First-principles data

HISS gives NdTe3 [Cmcm] a highest spin moment of any atom of 3.043 Bohr magnetons.
HISS gives SnPtO4 [Cmmm] an average volume per atom of 11.2 Å^3/atom.